| Compound | Space group | Case | Theory | Remark | Isotropic ⁹¹Zr HFCC [MHz] |
|---|---|---|---|---|---|
| monoclinic ZrO2 | P21/c | In on Zr's site, charge 0, spin 1/2, about C1 symmetry, nucleus: Zr with 7 O at 2.09 to 2.20 Å, 2.09 Å from the atom with the most spin | DD-PBE0 on HSE06 geometries | a lower, rearranged state exists; the isotropic part is numerically unsure by about 3 MHz; the isotropic part lacks core polarization | 11.8 |
| ordered Hf₀.₅Zr₀.₅O₂ | Pc, No. 7 | F_O-Ga_Hf associate, polar orthorhombic phase, Hf and Zr in alternate (001) planes, charge +1, spin 1/2, on the O site with 2 Hf and 1 Zr at a mean 2.11 Å, about C1 symmetry, nucleus: Zr with 7 O at 2.02 to 2.37 Å, 2.37 Å from the atom with the most spin | DFT-HSE06 | a lower, rearranged state exists; the isotropic part is numerically unsure by about 3 MHz; the isotropic part lacks core polarization | 8.39 |